DFT results

Nb₂MoZn(110) slab [P4/mmm], t_film = 11.5 Å | GGA-PBEsol | WF 4.79 eV
Ca₂AgGaN(010) slab [P2₁/m], t_film = 7.2 Å | r2SCAN meta-GGA | WF 2.75 eV
HfPdGa₂(100) slab [Pnma], t_film = 16.3 Å | SCAN+rVV10 | WF 4.41 eV
Nb2C [Pnma], (010) surface, 9.2 Å film | GGA-PBEsol | WF 3.47 eV
CaCu₃(112̄0) slab [R3̄m], t_film = 8.2 Å | MVS | WF 3.67 eV
AgOF(010) slab [C2/m], t_film = 7.2 Å | GGA-PBEsol (remark: doubtful: the cell's symmetry or starting geometry may have kept it from a lower structure) | WF 5.36 eV
BaLaPd₂P₂(112̄0) slab [P3̄m1], t_film = 10.5 Å | GGA-PBEsol | WF 3.50 eV
MoSi₂(001) slab [Pnma], t_film = 4.2 Å | GGA-PBEsol | WF 3.89 eV [experiment: MoSi2 (I4/mmm): work function 4.5 eV (approximate mid-value of reported values)]
Ta₃Nb₄Rh(110) slab [P4/mmm], t_film = 11.5 Å | GGA-PBEsol | WF 4.60 eV
Nb₂WS₅Se [Cm], free-standing 2D crystal, 2 monolayers | r²SCAN+D3(BJ) (remark: doubtful) | WF 6.15 eV
alpha-NbPt₃(100) slab, t_film = 6.8 Å | r2SCAN meta-GGA | WF 5.09 eV
Zn₂InAl₂(100) slab [I4/mmm], t_film = 5.9 Å | DFT-LDA | WF 4.53 eV
Rb₂TcBr₂I₄(110) slab [C2/m], t_film = 12.3 Å | HSE06 hybrid DFT | WF 5.66 eV
Nb(001) slab [Cccm], t_film = 14.4 Å | GGA-PBEsol | WF 4.61 eV [experiment: Nb (bcc, Im-3m): work function 4.02 eV (single crystal, (001) face)]
MoCoNi₂Si₅(010) slab [Imm2], t_film = 5.7 Å | r²SCAN+rVV10 | WF 4.78 eV
Ir2In3 [P-3m1], (0001) surface, 11.0 Å film | r²SCAN+SOC | WF 4.51 eV